Simulation summary

Calculations on As on Si's site near the interface of SiO2 on Si0.75Ge0.25(001) strained to Si (1.2 Å into the amorphous SiO2 from interface 1, at a site bonded to 4 O) with hybrid DFT (HSE06) (remark: one site in one model) yield a M_tot (spin) for charge state +1 of 0.00 Bohr magnetons, a nearest-neighbor distance of the As atom, to O, charge state +1 of 1.744 Å and an intrinsic atomic orbital (IAO) partial charge of As in charge state +1 of 1.36 e.

Calculations on W on Ga's site with added H near the interface of amorphous Al2O3 on β-Ga2O3(-201) (β-Ga2O3, d = 2.3 Å from interface 1) with hybrid DFT (HSE06) (remark: one site in one model; the passivant doesn't stay bonded at the defect; its depth differs with its charge) yield a M_tot (spin) for charge state +3 of 1 Bohr magnetons and a Hirshfeld spin on the main spin-bearing atom, W, q = +3 of 0.76 Bohr magnetons.